DFT results

Compound, Symmetry, Case, Functional, Remark, Result
Zn2TeS, #8, -, r2SCAN, -, refractive indices for light polarised (at θ = 6° from z and φ = 0° from x) 2.590; refractive indices for light polarised (along b) 2.605; refractive indices for light polarised (at θ = 84° from z and φ = 180° from x) 2.609
Sr(H2PO2)2, C2/c, -, r2SCAN+rVV10, -, energy above hull 44 meV/atom; cohesive energy 4.36 eV/atom; density 2.73 g/cm³
itsiite (Ba2CaSi4B2O14), -, -, r2SCAN, -, vibrational free energy (50 K) 95 meV/atom; vibrational free energy (100 K) 94 meV/atom; vibrational free energy (200 K) 86 meV/atom; vibrational free energy (298 K) 73 meV/atom; vibrational free energy (600 K) 1 meV/atom; vibrational free energy (1000 K) -145 meV/atom
melilite-type Ba2CuGe2O7, -, -, r2SCAN, -, highest mode slope 8.6 cm-1/GPa; highest mode Gruneisen parameter 0.85; least Gruneisen parameter of modes from 50 cm-1 -1.1; bulk modulus 82 GPa
AgCuIn2Se4, #82, at 300 K, r2SCAN+rVV10, -, cubic forces at classical thermal displacements percent of harmonic 23; four phonon percent of heat carrying phonons scattering 35; tunnelling percent of conductivity 7
Hg2SnSiP4, I-4, -, r2SCAN + SOC, "The undoped crystal's own electrons and holes change the coefficient by 10 μV/K or more up to 10¹⁸ per cm³ at 900 K, and the second set's often at heavier doping and lower temperature too. Those values hang on the gap, and on giving electrons and holes the same relaxation time. r2SCAN usually makes a gap too narrow. HSE06 gives these bands a gap of 1.17 eV", undoped Seebeck coefficient (600 K) -440 μV/K; undoped Seebeck coefficient (900 K) -288 μV/K
413 MAX phase AlTi4N3, -, "nitrogen 1s core state, reference: TiN, in space group 225", r2SCAN, -, binding energy from the Fermi level 397.41 eV; binding energy shift 0.24 eV; initial state part of the shift 0.10 eV; screening part of the shift 0.14 eV
Ba2BiFeO6, #225, at 300 K, r2SCAN+U, -, median free path (heat carriers) 15 nm; median speed (heat carriers) 3.0 km/s; median lifetime (heat carriers) 6.3 ps